Calculated properties

Q: What does r²SCAN give for ordered Hf0.5Zr0.5Co (Fm-3m)?
A: The imaginary part of the dielectric constant due to interband transitions at 0.5 eV is 20, the imaginary part of the dielectric constant due to interband transitions at 0.75 eV is 21, the imaginary part of the dielectric constant due to interband transitions at 1 eV is 19, the imaginary part of the dielectric constant due to interband transitions at 1.25 eV is 14, the imaginary part of the dielectric constant due to interband transitions at 1.5 eV is 12 and the imaginary part of the dielectric constant due to interband transitions at 2 eV is 15.

Task: estimate the r²SCAN result for LaPtAuAl5 (Imm2).
Answer: imaginary part of the dielectric constant due to interband transitions at 0.5 eV 38, imaginary part of the dielectric constant due to interband transitions at 0.75 eV 21, imaginary part of the dielectric constant due to interband transitions at 1 eV 25, imaginary part of the dielectric constant due to interband transitions at 1.25 eV 25, imaginary part of the dielectric constant due to interband transitions at 1.5 eV 27 and imaginary part of the dielectric constant due to interband transitions at 2 eV 28

Q: What does r²SCAN give for Ca2MgPt3Si4 (P-4m2)?
A: The imaginary part of the dielectric constant due to interband transitions at 0.5 eV is 55, the imaginary part of the dielectric constant due to interband transitions at 0.75 eV is 37, the imaginary part of the dielectric constant due to interband transitions at 1 eV is 26, the imaginary part of the dielectric constant due to interband transitions at 1.25 eV is 19, the imaginary part of the dielectric constant due to interband transitions at 1.5 eV is 18 and the imaginary part of the dielectric constant due to interband transitions at 2 eV is 10.

Q: What does r²SCAN give for VCoRuIr (Pmmm)?
A: The imaginary part of the dielectric constant due to interband transitions at 0.5 eV is 87, the imaginary part of the dielectric constant due to interband transitions at 0.75 eV is 73, the imaginary part of the dielectric constant due to interband transitions at 1 eV is 69, the imaginary part of the dielectric constant due to interband transitions at 1.25 eV is 66, the imaginary part of the dielectric constant due to interband transitions at 1.5 eV is 60 and the imaginary part of the dielectric constant due to interband transitions at 2 eV is 48.

Task: estimate the r²SCAN result for TiRhIn (P4/mmm).
Answer: imaginary part of the dielectric constant due to interband transitions at 0.5 eV 47, imaginary part of the dielectric constant due to interband transitions at 0.75 eV 60, imaginary part of the dielectric constant due to interband transitions at 1 eV 35, imaginary part of the dielectric constant due to interband transitions at 1.25 eV 30, imaginary part of the dielectric constant due to interband transitions at 1.5 eV 21 and imaginary part of the dielectric constant due to interband transitions at 2 eV 20

Q: What does r²SCAN+U give for TlNiO3 (Pnma)?
A: The imaginary part of the dielectric constant due to interband transitions at 0.5 eV is 8.9, the imaginary part of the dielectric constant due to interband transitions at 0.75 eV is 8.2, the imaginary part of the dielectric constant due to interband transitions at 1 eV is 10, the imaginary part of the dielectric constant due to interband transitions at 1.25 eV is 9.7, the imaginary part of the dielectric constant due to interband transitions at 1.5 eV is 6.9 and the imaginary part of the dielectric constant due to interband transitions at 2 eV is 4.9.

Task: estimate the r²SCAN result for SrNbNiAs2 (I-4m2).
Answer: imaginary part of the dielectric constant due to interband transitions at 3 eV 9.5 and imaginary part of the dielectric constant due to interband transitions at 5 eV 9.9

Task: estimate the r²SCAN result for BaRhGa6 (P4/mmm).
Answer: imaginary part of the dielectric constant due to interband transitions at 3 eV 14 and imaginary part of the dielectric constant due to interband transitions at 5 eV 7.0